Calculated properties

r²SCAN gives Nb<sub>4</sub>V<sub>2</sub>C<sub>3</sub> (C2/m) a formation energy from the elements of -0.55 eV atom⁻¹.
SCAN gives Cu<sub>2</sub>InGaO<sub>4</sub> (Imm2) (remark: doubtful: it includes the strain energy of another functional's geometry) a formation energy from the elements of -1.42 eV atom⁻¹.
PBE predicts that HfTi<sub>2</sub>GeO<sub>8</sub> (P2/m) has a formation energy from the elements of -2.78 eV atom⁻¹.
SevenNet-l3i5 (machine-learned potential) predicts that Pb<sub>2</sub>SSe (Amm2) (remark: doubtful: it includes the strain energy of another functional's geometry) has a formation energy from the elements of -0.50 eV atom⁻¹.
r²SCAN predicts that PbRuO<sub>4</sub> (Cmmm) (remark: doubtful: it includes the strain energy of another functional's geometry) has a formation energy from the elements of -1.07 eV atom⁻¹.
PBEsol gives ScAuSi (P-6m2) a formation energy from the elements of -0.84 eV atom⁻¹.
PBEsol predicts that PtGe<sub>4</sub>Se<sub>2</sub>Te<sub>3</sub> (Cm) has a formation energy from the elements of -0.14 eV atom⁻¹.
As measured, HfSi (Pnma) has a formation enthalpy of -34 kcal/mol (298 K, listed as formation energy). PBE predicts that HfSi (P6<sub>3</sub>/mmc) has a formation energy from the elements of -0.15 eV atom⁻¹.
PET-OMAD-S (machine-learned potential) gives GaAlN<sub>2</sub> (Pmc2<sub>1</sub>) a formation energy from the elements of -1.05 eV atom⁻¹.
PBEsol gives CuAuSn<sub>8</sub> (C222) (remark: doubtful: it includes the strain energy of another functional's geometry) a formation energy from the elements of -0.07 eV atom⁻¹.
LDA predicts that AlInO<sub>3</sub> (P6<sub>3</sub>/mmc) has a formation energy from the elements of -2.62 eV atom⁻¹.
LDA gives Ti<sub>2</sub>Nb<sub>2</sub>MoC<sub>5</sub> (R-3m) a formation energy from the elements of -0.67 eV atom⁻¹.
SCAN gives LaYAl<sub>2</sub>O<sub>6</sub> (R32) (remark: doubtful: it includes the strain energy of another functional's geometry) a formation energy from the elements of -3.71 eV atom⁻¹.
SevenNet-l3i5 (machine-learned potential) gives TiTaMoSi<sub>6</sub> (P2) a formation energy from the elements of -0.52 eV atom⁻¹.
LDA predicts that Hf<sub>2</sub>ZrSnTe<sub>8</sub> (P2/m) (remark: doubtful: it includes the strain energy of another functional's geometry) has a formation energy from the elements of -0.62 eV atom⁻¹.
PET-OMat-S (machine-learned potential) predicts that Hf<sub>5</sub>GaSn<sub>3</sub> (P6<sub>3</sub>/mcm) has a formation energy from the elements of -0.48 eV atom⁻¹.
PBE predicts that gamma′-Fe<sub>4</sub>C has a formation energy from the elements of 0.10 eV atom⁻¹.
PBEsol gives Pb<sub>2</sub>ZrRuO<sub>6</sub> (Fm-3m) a formation energy from the elements of -1.81 eV atom⁻¹.
PBEsol predicts that Sc<sub>3</sub>C<sub>2</sub>F (P-3m1) (P-3m1 ordering, 17% unlike pairs) has a formation energy from the elements of -1.05 eV atom⁻¹.
PBE+D3(BJ) gives Sb<sub>4</sub>S<sub>3</sub>Se<sub>3</sub> (P2/m) a formation energy from the elements of -0.30 eV atom⁻¹.
PET-OMat-S (machine-learned potential) gives PdNiGe<sub>2</sub> (Pmn2<sub>1</sub>) a formation energy from the elements of -0.33 eV atom⁻¹.
WC predicts that ScPb<sub>2</sub>BiO<sub>6</sub> (Amm2) (remark: doubtful: it includes the strain energy of another functional's geometry) has a formation energy from the elements of -1.62 eV atom⁻¹.
PBEsol predicts that Ag<sub>5</sub>CuGaSn (Pmm2) (remark: doubtful: it includes the strain energy of another functional's geometry) has a formation energy from the elements of 0.00 eV atom⁻¹.
Experiment gives Na2Se (CaF2 type, Fm-3m) a formation enthalpy of -82 kcal/mol, or -1.19 eV/atom (298 K). MACE-MPA-0 (machine-learned potential) gives Na2Se (P63/mmc) a formation energy from the elements of -1.00 eV atom⁻¹.
PET-OMat-S (machine-learned potential) predicts that TiMoPt<sub>4</sub> (F-43m) has a formation energy from the elements of -0.15 eV atom⁻¹.
rev-vdW-DF2 gives Zr<sub>3</sub>Se<sub>4</sub>Te<sub>2</sub> (P-3m1) a formation energy from the elements of -1.23 eV atom⁻¹.
PET-OMAD-S (machine-learned potential) predicts that Sb2SeTe2 (C2/m) (remark: doubtful: it includes the strain energy of another functional's geometry) has a formation energy from the elements of -0.10 eV atom⁻¹.
PET-OMAD-S+D3(BJ) (machine-learned potential) predicts that InGa<sub>4</sub>As<sub>5</sub> (I-4m2) has a formation energy from the elements of -0.23 eV atom⁻¹.
PBEsol gives Y<sub>2</sub>AuAlSe<sub>5</sub> (P3m1) (remark: doubtful: it includes the strain energy of another functional's geometry) a formation energy from the elements of -1.12 eV atom⁻¹.
Experimentally, InN (P63mc) has a formation enthalpy of -4.2 kcal/mol (298 K). PET-OMAD-S (machine-learned potential) predicts that zinc-blende InN has a formation energy from the elements of -0.01 eV atom⁻¹.
PBE+U gives NaZnCoF6 (P42nm) a formation energy from the elements of -2.54 eV atom⁻¹.
PBE predicts that Na2InSn (P63/mmc) has a formation energy from the elements of -0.14 eV atom⁻¹.